DFT results

With derived from G₀W₀@r2SCAN, we obtain for AuGaI4 [P2/c] a calculated Eg^dir (G0W0, no excitonic effects) of 3.40 eV.